YRu3Te3O18 (R32) (double counting: following, bands: pbesol, kelvin: 600) was studied in PBEsol+DMFT at 600 K, paramagnetic, where its Eg (DMFT, paramagnetic) equals 0.6 eV, its largest dynamically screened local magnetic moment along a single axis in the paramagnetic phase (DMFT) equals 2.33 Bohr magnetons and its maximum instantaneous local moment along a single axis (DMFT) equals 2.66 Bohr magnetons.

Within r²SCAN+rVV10, Cu3Cd2Zn (R-3m) is found to have a net magnetization of 0.00 μB per atom.

Within DFT (r2SCAN), InOsO4 (I4_1md) is found to have a formation energy of -1.38 eV/atom.

LiMn2Si (Fm-3m) was studied in DFT (r2SCAN), where its maximum magnetic moment on an individual atom equals 3.39 Bohr magnetons, its saturation magnetisation μ_0M_s equals 0.00 T, its magnitude of the spin polarisation of the Fermi-level density of states equals 0.00 % and its energetic preference for ferromagnetism over the lowest-lying alternative ordering equals -100 meV per magnetic atom.

Tl2PoTe3 (C2/m) was studied in r²SCAN with spin-orbit coupling, where its E_inv (r2SCAN, negative for inverted bands) equals -0.16 eV.

BiRuF7 (P2_1/c) was studied in r²SCAN+rVV10, where its energy relative to the most stable decomposition products equals -8 meV/atom.

Mn5Fe3C4 (Amm2) was studied in DFT (r2SCAN), where its maximum magnetic moment on an individual atom equals 2.41 Bohr magnetons, its saturation magnetisation μ_0M_s equals 0.00 T and its magnitude of the spin polarisation of the Fermi-level density of states equals 0.00 %.

Within DFT (r2SCAN), the (112) surface of Sr4Ru2TeO12 (C2/m) is found to have a surface formation energy of 0.89 J m-2.

Within AFQMC on cohesion (with the RPA's size correction), ordered Mg0.75Zn0.25O (P-6m2) is found to have a cohesive energy from auxiliary-field quantum Monte Carlo of 4.72 eV/atom and a fraction of the cohesive energy due to electron correlation of 31 %.

Within r²SCAN+rVV10, Cu2Ge2MoTe5 (P1) is found to have a net magnetization of 0.00 μB per atom.

Within r²SCAN+U+rVV10, VMoF8 (Amm2) is found to have a net magnetization of 0.00 μB per atom.

NiPd4Au6 (C2/m) was studied in OFR2 (remark: the magnetic order is undecided), where its maximum magnetic moment on an individual atom equals 0.70 Bohr magnetons, its saturation magnetisation μ_0M_s equals 0.00 T, its magnitude of the spin polarisation of the Fermi-level density of states equals 0.00 % and its energetic preference for ferromagnetism over the lowest-lying alternative ordering equals -7 meV per magnetic atom.

NaAl2Sb2O6F (R32) was studied in DFT (r2SCAN), where its D_calc equals 3.76 g/cm3, its energy relative to the most stable decomposition products equals 153 meV/atom and its E_coh equals 4.92 eV/atom.

Within DFT (r2SCAN), the ThCo3(10-11) surface (R-3m) is found to have a surface formation energy of 1.62 J m-2.

Within DFT (r2SCAN), rutile-type PdF2 (P42/mnm) is found to have a shear modulus of 19 GPa and an elastic modulus of 54 GPa.

Sc4Co2Pd5Sn4 (P-42m) (double counting: fixed, bands: r2scan, kelvin: 600) was studied in r²SCAN+DMFT at 600 K with a fixed double counting, where its relative DMFT spectral weight of the magnetic ions at the poorer gap edge (taken as 0 for no gap or a gap set by a wide band) equals 0.00 %.

Within PET-MAD, harmonic, on a structure that the potential relaxed and DFT didn't, Cu5GaO3S (P2_1/c) is found to have a wavenumber of the lowest-lying q = 0 optical phonon computed with an ML potential (negative for an unstable mode) of 12 1/cm, a highest Γ-point phonon frequency without LO-TO splitting (machine-learning potential) of 733 1/cm, a lowest phonon frequency at cell-doubling wavevectors from a machine-learning potential (negative if imaginary) of 6 1/cm, an imaginary soft-mode frequency from an ML potential (most negative value, 0 if none) of 0 1/cm, an upper limit of the phonon spectrum predicted by an ML potential of 733 1/cm and an average phonon frequency from a machine-learning interatomic potential of 267 1/cm.

Ru4B (P6_3/mmc) was studied in DFT (r2SCAN), where its D_calc equals 11.33 g/cm3, its energy relative to the most stable decomposition products equals 63 meV/atom, its E_coh equals 6.36 eV/atom and its electronic density of states at the Fermi level N(EF) equals 0.60 per eV per atom.

IrZn4 (C2/m) was studied in the learned potential PET-MAD, at its own relaxed structure and not DFT's, where its equilibrium volume predicted by a machine-learned interatomic potential equals 13.68 Å³/atom, its MLIP formation energy (MLIP-relaxed structures) equals -0.214 eV/atom and its ΔE_MLIP vs. competing phases (all phases MLIP-relaxed) equals 65 meV/atom.

Zn2Au2O3 (P2/c) was studied in DFT (r2SCAN), where its D_calc equals 10.13 g/cm3, its energy relative to the most stable decomposition products equals 39 meV/atom, its E_coh equals 3.56 eV/atom and its electronic density of states at the Fermi level N(EF) equals 0.08 per eV per atom.

BaCr2SnS5 (P-1) was studied in DFT (r2SCAN) (remark: the magnetic order is undecided), where its maximum magnetic moment on an individual atom equals 2.78 Bohr magnetons, its saturation magnetisation μ_0M_s equals 0.33 T and its energetic preference for ferromagnetism over the lowest-lying alternative ordering equals 1 meV per magnetic atom.

AgMo(PO4)F2 (P-1) was studied in r²SCAN+rVV10, where its net magnetization equals 0.00 μB per atom.

InF3 (R-3c) was studied in DFT (r2SCAN), where its formation energy equals -2.80 eV/atom. In the lab, it shows a formation enthalpy of -1189 kJ/mol.

Within r²SCAN+U, Ni3TiO5 (P2_1/c) is found to have a calculated VBM–CBM gap of 2.62 eV.